initially bare Cu(110), after adsorbing 22.3 H per nm², 0.72 nm² cell by r²SCAN+rVV10 (remark: from a provisional projection) => average back-bond ICOHP to Cu before surface modification (bonds that stay intact, surface Cu that receives 2 added H) -0.84 eV, mean ICOHP of the intact Cu–Cu back bonds after modification, for surface Cu bonded to 2 added H -0.70 eV